We ran r2SCAN meta-GGA on Y2Hf4Al3N3 (space group C2/c) and found that its number of electrons in occupied 4d states per Y atom is 1.9, its mean energy of the filled yttrium 4d states measured from the Fermi level is -2.57 eV, its number of electrons in occupied 5d states per Hf atom is 2.7, its mean energy of the filled hafnium 5d states measured from the Fermi level is -3.02 eV, its number of electrons in occupied 3p states per Al atom is 2.4 and its mean energy of the filled aluminum 3p states measured from the Fermi level is -2.87 eV.

When orthorhombic La₄PtGa₃ (space group Pmm2, No. 25) is calculated with r2SCAN meta-GGA, the number of electrons in occupied 5d states per La atom is 2.1, the mean energy of the filled lanthanum 5d states measured from the Fermi level is -1.68 eV, the number of electrons in occupied 4f states per La atom is 0.1, the mean energy of the filled lanthanum 4f states measured from the Fermi level is -1.32 eV, the number of electrons in occupied 5d states per Pt atom is 8.9 and the mean energy of the filled platinum 5d states measured from the Fermi level is -3.46 eV.

When Cs2Y2UTe6 (space group C2/m) is calculated with r2SCAN+rVV10, the number of electrons in occupied 5s states per Te atom is 1.7, the mean energy of the filled tellurium 5s states measured from the valence band edge is -10.25 eV, the number of electrons in occupied 5p states per Te atom is 4.7 and the mean energy of the filled tellurium 5p states measured from the valence band edge is -1.74 eV.

We ran r2SCAN meta-GGA on orthorhombic Mg₃RhAu (space group Cmcm, No. 63) and found that its number of electrons in occupied 4d states per Rh atom is 9.0, its mean energy of the filled rhodium 4d states measured from the Fermi level is -2.00 eV, its number of electrons in occupied 5d states per Au atom is 9.8 and its mean energy of the filled gold 5d states measured from the Fermi level is -5.35 eV.

We ran r2SCAN+rVV10 on KTlGe2Cl6 (space group C2/c) and found that its number of electrons in occupied 3p states per K atom is 6.0, its mean energy of the filled potassium 3p states measured from the valence band edge is -11.91 eV, its number of electrons in occupied 6s states per Tl atom is 1.9, its mean energy of the filled thallium 6s states measured from the valence band edge is -3.50 eV, its number of electrons in occupied 6p states per Tl atom is 0.7 and its number of electrons in occupied 4s states per Ge atom is 1.8.

We ran r2SCAN meta-GGA on tetragonal GdTl (space group P4/mmm, No. 123) and found that its number of electrons in occupied 5d states per Gd atom is 2.1, its mean energy of the filled gadolinium 5d states measured from the Fermi level is -1.79 eV, its number of electrons in occupied 4f states per Gd atom is 7.0, its mean energy of the filled gadolinium 4f states measured from the Fermi level is -5.66 eV, its number of electrons in occupied 6s states per Tl atom is 1.3 and its mean energy of the filled thallium 6s states measured from the Fermi level is -6.68 eV.

We ran r2SCAN meta-GGA on monoclinic La₂Y₃Si₄ (space group P2₁/c, No. 14) and found that its number of electrons in occupied 3p states per Si atom is 3.0 and its mean energy of the filled silicon 3p states measured from the Fermi level is -2.22 eV.

When tetragonal Ba₅Dy₈Zn₄O₂₁ (space group I4/m, No. 87) is calculated with r2SCAN meta-GGA, the number of electrons in occupied 5p states per Ba atom is 5.9, the mean energy of the filled barium 5p states measured from the valence band edge is -11.12 eV, the number of electrons in occupied 5d states per Dy atom is 1.3, the mean energy of the filled dysprosium 5d states measured from the valence band edge is -2.71 eV, the number of electrons in occupied 3d states per Zn atom is 9.9 and the mean energy of the filled zinc 3d states measured from the valence band edge is -4.91 eV.